DFT results

A defect pair of a S substitutional on C and a vanadium substitutional on Si in 4H-carborundum (4H polytype, charge +2, spin 1/2, on the quasi-cubic site of C and the quasi-cubic site of Si, about Cs symmetry, nucleus: S with 3 Si at 2.19 to 2.20 Å and 1 V at 2.38 Å, part of the defect, 2.38 Å from the atom with the most spin) was studied in DD-PBE0 on HSE06 geometries (remark: the isotropic part lacks core polarization), where its isotropic hyperfine parameter a for ³³S equals -8.44 MHz and its uniaxial hyperfine constant (A∥ − a)/2 of sulfur-33 equals -0.54 MHz.
Within HSE06 ΔSCF on r2SCAN+rVV10 geometries, an N atom (bonded to 2 C and Si, and to Hf of the surface) of intact adsorbed SiMe3(NMe2) on clean m-HfO2(001) (surface coverage 0.95 nm⁻²) (remark: not checked against measurements; the surface is metastable, as it has a lower form; a bond of the surface opens) is found to have a shift in nitrogen 1s binding energy from its value for N bonded to 2 C and one Si in N,N-dimethyltrimethylsilylamine vapour of 1.37 eV.
Nb at the Cu/TiN coincidence phase boundary with (111) planes facing each other and N-terminated TiN (one solute atom per 0.66 nm², with TiN strained -2.4% and -2.4% to fit a 4:3 surface-cell match at 30° rotation) was studied in RPBE (remark: not checked against measurements; an idealized interface, with no sites tried inside the TiN; may depend strongly on the coverage; the two sides sheared, so it depends on the coverage), where its segregation energy at the preferred site with respect to the substitutional position in bulk Cu (negative = exothermic) equals -2.53 eV.
Within r2SCAN+rVV10, a freestanding (112)-oriented tetragonal Hf0.5Zr0.5O2 (P42/nmc) thin film with a thickness of 8 cation layers (indexed using lattice parameters 3.6, 3.6 and 5.2 Å, Hf planes alternating with Zr planes, 1 exchange(s) of type O → 2 F per 37 Å² on each of the two surfaces) (remark: not checked against measurements; it may have no barrier to the lower form; only metastable) is found to have a surface energy per unit area (mean of both faces, relative to the crystal and free HF and H2O at 0 K) of 0.5 J/m2, an energy with respect to the bulk monoclinic (P21/c) phase and isolated HF and H2O molecules at 0 K of 248.2 meV per cation, an excess energy over the most stable geometry identified for the same slab of 48 meV per cation and an absolute difference in E_vac between the top and bottom surfaces of 0.22 eV.
Within PBEsol ΔSCF on r2SCAN+rVV10 geometries, a Cl atom (bonded to Ga; accepting 2 H bonds from O) of intact adsorbed GaMe2Cl on α-cristobalite SiO2(101) with 4.9 single silanols per nm² (coverage 0.61 per nm²) (remark: not checked against measurements) is found to have a core-level Cl 2p3/2 binding-energy shift (relative to Cl bonded to Ga in gaseous GaMe2Cl) of -0.57 eV.
Within LAK on r2SCAN geometries, an H atom (neighbours Zn at 1.75 Å (which has 3 O), In at 1.83 Å (4 O); nearest O at 2.50 and 2.54 Å) at an O vacancy holding two H (charge 0; as two H on metals; the missing O was bonded to 4 In; nearest metals In at 2.1 Å, In at 2.2 Å, In at 2.4 Å, In at 2.6 Å and In at 3.8 Å) in amorphous multicomponent oxide with In, Ga and Zn cations in a mole ratio of 3:1:1 (remark: such values missed their lab check, which had only other elements; a learned potential made the glass; the structure isn't a minimum in HSE06) is found to have a C_Q(²H) of 0.061 MHz and an EFG asymmetry parameter η of 0.20.
a Si vacancy defect near the (001) Si/HfSiO4 interface (1.8 Å inside the Si at interface 1, the upper (001) face against HfSiO4, a site bonded to 4 Si, Fermi level at Si VBM, with Si as reservoir) was studied in r2SCAN meta-GGA (remark: one site in one model; the defect moves or rebonds away from this site; not converged with the cell's size; not checked against measurements), where its ΔH_f (q = -2) equals 4.00 eV.
HCHO(ads) → CH2(ads) + O(ads) on Mo(110) at a PhEt precoverage of 1.7 nm⁻² (1.75 nm² cell, PhEt: ethylbenzene) was studied in RPBE//rev-vdW-DF2 (remark: not checked against measurements; the search may have missed a lower arrangement of the layer), where its ΔE_r (each adsorbed species calculated separately) equals -1.57 eV.
Within r2SCAN+rVV10//rev-vdW-DF2, the reaction 3 Ni(tmeda)Cl2(g) + 1/2 [AlCl3]2(g) + 9/2 H2(g) → Ni3Al(s) + 3 tmeda(g) + 9 HCl(g) (tmeda: tetramethylethylenediamine) (remark: this method missed its lab check, putting depositions too far uphill) is found to have a reaction energy (electronic) of 6.40 eV, a Gibbs reaction energy at 200 °C, all gases at 1 bar each of 2.70 eV, a Gibbs reaction energy at 300 °C, all gases at 1 bar each of 2.00 eV and a Gibbs reaction energy at 400 °C, all gases at 1 bar each of 1.30 eV.
An In atom (bonded to 5 O; to 6 O without the defect; 2.37 Å from the defect) at an O vacancy holding one H (charge -1; as H on metal; the missing O was bonded to 4 In; nearest metals In at 1.7 Å, In at 2.4 Å, In at 2.5 Å, In at 2.5 Å and Zn at 2.8 Å) in amorphous indium zinc oxide with an atomic In:Zn ratio of 2:1 was studied in r2SCAN meta-GGA (remark: not checked against measurements; a learned potential made the glass; it may ionize in a larger cell; metals trap two of the electrons, and in HSE06 such forms are almost never as stable as charge +1; includes a lasting rearrangement of the glass; without the cell's charged background, about 0.2 eV higher per unit of positive charge; with the core hole its sign may differ), where its In 1s binding energy shift without final-state effects, relative to the In average in the defect-free film equals 0.12 eV and its defect-induced initial-state shift in the In 1s binding energy of the same atom equals 0.28 eV.
Within r2SCAN meta-GGA, platinum dialuminide in Fm-3m, no. 225 (fluorite type, uniaxial deformation normal to (110), transverse strains held at zero) (remark: past the first instability in r2SCAN) is found to have a stored elastic energy at 18% elongation of 287.9 meV atom⁻¹, a stored elastic energy at 21% elongation of 369.5 meV atom⁻¹, a stored elastic energy at 24% elongation of 452.7 meV atom⁻¹ and a stored elastic energy at 27% elongation of 534.9 meV atom⁻¹.
The 11 non-hydroxyl O atoms (those within 4 Å of the defect) at interstitial H (charge -1; as a hydroxyl; nearest metals Zn at 2.3 Å, Zn at 2.6 Å, In at 2.7 Å, In at 2.9 Å and In at 2.9 Å) in amorphous multicomponent oxide with In, Ga and Zn cations in a mole ratio of 5:1:6 was studied in r2SCAN meta-GGA (remark: not checked against measurements; a learned potential made the glass; it may ionize in a larger cell; metals trap two of the electrons, and in HSE06 such forms are almost never as stable as charge +1; includes a lasting rearrangement of the glass; without the cell's charged background, about 0.2 eV higher per unit of positive charge), where its average defect-induced change in the initial-state O 1s binding energy of the same atoms equals 0.00 eV.
A metal with a share of the trapped electrons at interstitial H (charge -1; with two electrons trapped on metals) in amorphous multicomponent oxide with In, Ga and Zn cations in a mole ratio of 1:4:1 was studied in r2SCAN ΔSCF (remark: not checked against measurements; a learned potential made the glass; without the cell's charged background, about 0.2 eV higher per unit of positive charge; some sites may ionize in a larger cell; some sites include a lasting rearrangement of the glass; most sites are probably less stable than at charge +1), where its avg. ΔBE(Zn 2p) (6 Zn sites, vs. mean Zn BE of the defect-free film) equals -0.25 eV, its lowest Zn 2p binding energy shift among 6 Zn sites with respect to the Zn average in the defect-free film equals -0.46 eV and its Zn 2p core-level binding energy shift relative to the Zn average in the defect-free film (maximum over 6 sites where the atom is Zn) equals 0.08 eV.
V at the Σ11 (113)[1-10] symmetric tilt grain boundary in fcc Cu (one solute atom per 0.85 nm²) was studied in RPBE (remark: the same calculation in r2SCAN missed its lab check), where its segregation energy at the preferred site with respect to the substitutional position in bulk Cu (negative = exothermic) equals -0.07 eV.
Within r2SCAN meta-GGA, an O atom (bonded to 3 Ga; 3.82 Å from the defect) at an O vacancy holding two H (charge 0; as two H on metals; the missing O was bonded to 3 Ga; nearest metals Ga at 1.8 Å, Ga at 1.9 Å, Ga at 2.0 Å, Ga at 2.8 Å and Ga at 3.2 Å) in amorphous form of Ga2O3 (remark: such values missed their lab check; a learned potential made the glass) is found to have a ¹⁷O C_Q of 5.95 MHz and an EFG asymmetry parameter η of 0.36.
the gas-phase protolysis SiBr3OCH3 + CH3OH → SiBr2(OCH3)2 + HBr was studied in PBE0-D3(BJ)//ωB97X-D3(BJ), where its heat of reaction ΔH at 298 K equals -27.6 kJ mol⁻¹.
Within HSE06 hybrid DFT, Ga on Zr's site next to a vacancy of O in monoclinic ZrO2 in P21/c (charge -2, spin 1/2, on the O site with 3 Zr at a mean 2.09 Å, about C1 symmetry, nucleus: Zr with 7 O at 2.09 to 2.27 Å, 3.36 Å from the atom with the most spin) (remark: hardly checked against measurements for such a metal; the orbital term is left out, and may be large; the isotropic part lacks core polarization) is found to have a ⁹¹Zr dipolar hyperfine term T (A∥ = a_iso + 2T) of -3.15 MHz.
an O vacancy holding one H in amorphous In-Si-Zn oxide (In:Si:Zn = 3:1:2) (charge 0, with H bonded to In at 1.77 Å, Zn at 1.92 Å, and 2.42 Å from the nearest O) was studied in r2SCAN meta-GGA (remark: a learned potential made the glass), where its Bader charge of H equals -0.33 e.
Within HSE06 hybrid DFT, a Si atom (bonded to 1 F at 1.60 Å, 1 O at 1.65 Å and 2 Si at 2.31 to 2.33 Å; bonded to the added F; 0.8 Å into the Si from the interface) at a Si dangling bond (backed by two Si and one O) with added F (charge 0; 0.2 Å into the Si from the interface) in a stack of (001)Si/Al2O3 structure (remark: one small model of the interface) is found to have a net charge on Si from ground-state IAO population analysis of 1.11 e.
A C atom (bonded to 2 H and 2 C; 2.7 Å above the adsorbate-free surface's top heavy atom) of intact adsorbed Ru(EtCp)2 on adsorbate-free cubic-phase TaN(100) with structural distortion (surface coverage 0.65 nm⁻²) was studied in RPBE ΔSCF on r2SCAN+rVV10 geometries (remark: not checked against measurements; the thin slab distorts; the surface is metastable, as it has a lower form; a lower magnetic state wasn't used; partly dissociated, with a bond stretched by over 18%; the slab is probably too thin, so it may be 0.4 eV off; a bond of the surface opens), where its core-level C 1s binding-energy shift (relative to C bonded to 2 H and 2 C in gaseous Ru(EtCp)2, after adding the adsorbate-free surface's work function) equals -1.62 eV.
A defect pair of an Al substitutional on Sn and a Ta substitutional on Sn (Al_Sn–Ta_Sn) in cassiterite (stannic oxide) (charge +1, spin 1/2, about Cs symmetry, nucleus: O with 1 Al at 2.03 Å and 2 Sn at 2.21 to 2.25 Å, with the most spin) was studied in r2SCAN on HSE06 geometries (remark: in a test radical the isotropic part was over 25% off the all-electron value), where its ¹⁷O isotropic hyperfine coupling constant equals -82.9 MHz and its uniaxial hyperfine constant b of the oxygen-17 nucleus (A∥ = a + 2b) equals -102 MHz.
Within DFT (PBEsol), a kink in the A-type step on the (111) surface of cobalt metal in Fm-3m, no. 225 (calculated on vicinal (9 7 13) with 8.2 Å wide terraces and a kink–kink distance of 6.1 Å, no reconstruction) (remark: the same calculation in r2SCAN+rVV10 missed its lab check) is found to have an E_kink of 182 meV, a mean thermal kink spacing x_0 (independent-kink estimate, 25 °C) of 150 nm, a mean thermal kink spacing x_0 (independent-kink estimate, 200 °C) of 11 nm and a mean thermal kink spacing x_0 (independent-kink estimate, 400 °C) of 3.1 nm.
Within ωB97M-V/C-PCM//B3LYP-D4, Si nitride Si-N bond cleavage by OH⁻ (SiF3-N(SiH3)2 cluster, aqueous phase) (microsolvated with 1 extra H2O, 1 mol·L⁻¹ etchant, associative (via adduct)) (remark: this method missed its lab check; with so few waters the barrier may be far off; ωB97M-V's Si-N barriers are far below those from measured etch rates) is found to have a largest free energy barrier at 25 °C measured from the reactants or any preceding minimum of 98.0 kJ mol⁻¹ and a log10 of the pseudo-first-order Eyring rate constant per bond in s⁻¹ at 25 °C and 1 mol/L etchant of -4.4.
A B substitutional on Si (B_Si) in disilicon dinitride oxide in Cmc21, no. 36 (spin magnetic moments of 2 and 1 μB in charge states +1 and 0, respectively) was studied in DD-r2SCAN, where its generalized coordinate change ΔQ, charge states +1/0 equals 1.17 amu^½ Å and its ΔR_max between charge states +1 and 0 equals 0.12 Å.
Within PW6B95-D3(BJ)//ωB97X-D3(BJ), the gas-phase protolysis Sc(Me-amd)3 + HCl → Sc(Me-amd)2Cl + HMe-amd (HMe-amd: N,N'-dimethylacetamidine, Me-amd: N,N'-dimethylacetamidinate) (remark: the same calculation in ωB97M-V missed its lab check on transition metals' reaction enthalpies) is found to have a heat of reaction ΔH at 298 K of -50.5 kJ mol⁻¹.
Within rev-vdW-DF2, the reaction HCOOH* → HCO* + OH* on Ru(0001) precovered with 2.9 tmm per nm² (1.02 nm² cell, tmm: trimethylenemethane) (remark: this method missed its lab check on clean surfaces' barriers; an adsorbed state may be short-lived) is found to have an activation energy of the reverse reaction from the separately adsorbed products of 0.51 eV.
A freestanding 2.94-nm-thick (110)-oriented thin film of moly disilicide in I4/mmm, no. 139 (slab of 13 atomic layers, ordered O adlayer (5.6 atoms/nm²) on the top surface, 300 K, transport along [1-10]) was studied in r2SCAN meta-GGA (remark: not checked against measurements), where its ballistic conductance per unit width at E − E_F = -0.2 eV equals 5.44 G₀/nm, its ballistic conductance per unit width at E − E_F = -0.1 eV equals 5.01 G₀/nm, its ballistic conductance per unit width at E − E_F = +0.1 eV equals 8.63 G₀/nm and its ballistic conductance per unit width at E − E_F = +0.2 eV equals 8.39 G₀/nm.
Within r2SCAN meta-GGA, a defect pair of an As antisite on the B site and an As antisite on the B site (As_B–As_B) in zinc blende boron monoarsenide (most stable configuration of each charge state) (remark: not checked against measurements) is found to have a defect relaxation volume for q = 0 of 34.5 Å^3, a lowest (most negative or least positive) strain derivative of the formation energy among defect orientations, (001) biaxial tension, q = 0 of -536 meV/%, an upper bound over defect orientations of the formation energy change per unit tensile biaxial strain in the (001) plane, defect charge 0 of -327 meV/%, a strain derivative of the defect formation energy for uniaxial stress along [110] (tensile strain positive), charge state 0, minimum over defect orientations of -265 meV/% and a strain derivative of the defect formation energy for uniaxial stress along [110] (tensile strain positive), charge state 0, maximum over defect orientations of -96 meV/%.
Within HSE06 on r2SCAN+rVV10 geometries, a perovskite BaTiO3/CaTiO3 (111) superlattice (2 and 2 cation planes in turn, stress-free, space group R3) (remark: not checked against measurements) is found to have a calculated bandgap of 4.0 eV.
Ar migration along the Σ5 (310)[001] symmetric tilt grain boundary in fcc Rh was studied in RPBE (remark: the same calculation in r2SCAN missed its lab check), where its total activation energy for diffusion along [001] equals 2.02 eV and its total activation energy for diffusion along [1-30] equals 2.16 eV.
A defect pair of a C substitutional on Si and a Ti substitutional on Si (C_Si–Ti_Si) in beta-trisilicon tetranitride in P63/m, no. 176 (total spin moment of 1 μB in the +1 charge state and 0 μB in the 0 charge state, with a metastable structure in the 0 charge state) was studied in DD-r2SCAN, where its generalized coordinate change ΔQ, charge states +1/0 equals 1.27 amu^½ Å and its ΔR_max between charge states +1 and 0 equals 0.14 Å.
Within ωB97M-V/C-PCM//B3LYP-D4, SiGe cluster model Ge(SiH3)3-H undergoing Ge-H oxidation by aqueous ClO⁻ (concerted oxidation with 3 additional explicit waters, etchant concentration 1 mol L⁻¹) (remark: this method missed its lab check; the change with temperature is unreliable; B3LYP-D4 and ωB97M-V disagree, so the saddle may be misplaced; only the oxidant's O transfer was searched, and its Cl transfer may be much faster; ωB97M-V's barriers for Ge and SiGe are far above those from measured etch rates) is found to have a log10 of the pseudo-first-order Eyring rate constant per bond in s⁻¹ at 80 °C and 1 mol/L etchant of -6.0.